Simulation summary

Compound & Space group & Method & Remark & Mixing enthalpy with respect to R$\bar{3}$ Ba$_2$MgN$_6$Ge$_6$O$_6$ and R$\bar{3}$ Pb$_2$MgN$_6$Ge$_6$O$_6$ [meV per atom] \\
\hline
MgPbBaN$_6$Ge$_6$O$_6$ & R3, rhombohedral & HSE12s & doubtful: it includes the strain energy of another functional's geometry & 4.577 \\